CoSi [P213], free-standing 0.51 nm thick (111) film, 8 atomic layers, unlike faces with the top one Co-terminated and cut 0.71 Å above the next Si layer by RPBE on rescaled r²SCAN geometries (remark: a lower magnetic state may have been missed; functionals differ widely on its moments) -> electronic density of states at the Fermi energy, N(E_F) 0.722 states/(eV atom)